BeTiN₂ (0001) surface (space group P3̄m1) / HSE06, with the vacuum from r²SCAN+rVV10 / HSE06 ionization potential 8.35 eV / EA (HSE06) 4.83 eV
Cu₄ZrS₄ (001) surface (space group I4̄2m) / HSE06, with the vacuum from r²SCAN+rVV10 / HSE06 ionization potential 7.02 eV / depth of the HSE06 conduction band edge below the vacuum level at the most stable surface 4.24 eV
IF5 (space group I4), (100) surface, against: CdTe / HSE06, with the vacuum from r²SCAN+rVV10 / HSE06 ionization potential 10.98 eV / EA (HSE06) 4.47 eV
CsPbOF (001) surface (space group P4/nmm) / HSE06, with the vacuum from r²SCAN+rVV10 / HSE06 ionization potential 5.08 eV / EA (HSE06) 1.55 eV
CuP4Se3Cl (space group P21/c), (100) surface / HSE06, with the vacuum from r²SCAN+rVV10 / HSE06 ionization potential 5.61 eV / depth of the HSE06 conduction band edge below the vacuum level at the most stable surface 3.11 eV
PbIF (space group P4/nmm), (001) surface / HSE06, with the vacuum from r²SCAN+rVV10 / HSE06 ionization potential 6.69 eV / depth of the HSE06 conduction band edge below the vacuum level at the most stable surface 4.21 eV
TlScS₂ (0001) surface (space group P6₃/mmc), against: TiO2 / HSE06, with the vacuum from r²SCAN+rVV10 / HSE06 ionization potential 3.89 eV / EA (HSE06) 2.45 eV
CuBe₂GaSe₄ (110) surface (space group I4̄2m) / HSE06, with the vacuum from r²SCAN+rVV10 / HSE06 ionization potential 5.88 eV / depth of the HSE06 conduction band edge below the vacuum level at the most stable surface 3.14 eV
TlPb₂O₂Br (110) surface (space group P4mm) / HSE06, with the vacuum from r²SCAN+rVV10 / HSE06 ionization potential 4.70 eV / depth of the HSE06 conduction band edge below the vacuum level at the most stable surface 2.82 eV
WO₂Br₂ (100) surface (space group Pmc2₁) / HSE06, with the vacuum from r²SCAN+rVV10 / HSE06 ionization potential 7.52 eV / depth of the HSE06 conduction band edge below the vacuum level at the most stable surface 5.51 eV
CuAlS₂ (010) surface (space group Pmc2₁) / HSE06, with the vacuum from r²SCAN+rVV10 / HSE06 ionization potential 5.81 eV / depth of the HSE06 conduction band edge below the vacuum level at the most stable surface 2.84 eV
HfW₂O₈ (0001) surface (space group P3̄m1), against: GaAs / HSE06, with the vacuum from r²SCAN+rVV10 / HSE06 ionization potential 10.22 eV / EA (HSE06) 5.02 eV